DFT results

Calculations on trigonal In5Ga3S8 in P3m1, #156 with rev-vdW-DF2 yield a computed smallest direct gap of 0.653 eV.
Calculations on monoclinic Mg3Cd3S4Se2 in Cm, #8 with SevenNet-l3i5+D3(BJ) (machine-learned potential) (remark: without LO-TO splitting) yield a highest Γ-point phonon frequency of 275 cm-1.